Computed values

Crystal  Case  Functional  Remark  log10 of the relative uptake rate on Ru(0001) versus SiO₂ at 150 °C  log10 of the relative uptake rate on Ru(0001) versus SiO₂ at 250 °C
bare Ru(0001) surface relative to amorphous SiO₂ with 4.1 OH nm⁻²  initial uptake of pentakis(dimethylamido)tantalum after the inhibitor (dimethylamino)trimethylsilane (100 Pa; a layer with a one-molecule gap in each cell wherever it stays), precursor pressure of 10 Pa  transition-state theory on optB88-vdW//r2SCAN+rVV10 (no better than guessing on published processes)  r2SCAN+rVV10 missed its lab check on sticking probabilities; first steps on ideal surfaces, not a film's selectivity; one patch of a glass that a learned potential made; the slab has a lower form; this approach missed its lab check on selectivity; uptake on Ru(0001) may be too high; uptake on SiO2 may be too high  5.4  5.0